Within r2SCAN with HSE06 band edges, a Sn_Sb center in Y3Cu3Sb4 (space group I-43d, #220) (in the growth limit that most favours this defect) is found to have a defect formation energy at the valence band maximum (q = 0) of 1.19 eV and a defect formation energy at the valence band maximum (q = -1) of 1.20 eV.
Within r2SCAN with HSE06 band edges, a V_Y center in YAlTeO6 (space group P-31c, #163) (in the growth limit that most favours this defect) is found to have a defect formation energy at the valence band maximum (q = +3) of 4.37 eV, a defect formation energy at the valence band maximum (q = +2) of 5.07 eV, a defect formation energy at the valence band maximum (q = +1) of 6.13 eV, a defect formation energy at the valence band maximum (q = -2) of 11.24 eV and a defect formation energy at the valence band maximum (q = -3) of 13.68 eV.